DFT results

V_O–F complex near the a-HfO2/a-SiO2 interface, 1.2 Å from interface 1 on the amorphous HfO2 side by hybrid DFT (HSE06) (remark: one site in one model; shallow levels aren't counted; includes a wider rearrangement of the stack) => stable charge state q for any E_F in the a-HfO2 gap 1 e